- chlorine substituted for silicon at the Σ11 (113)[1-10] symmetrical tilt grain boundary in fluorite-structured CoSi2, Si substitutional site, 1.1 Å off the boundary plane, 1 solute/0.94 nm²: r2SCAN meta-GGA (remark: not checked against measurements; may not be fully relaxed) E_seg relative to a substitutional site in bulk CoSi2 (negative if bound) -0.98 eV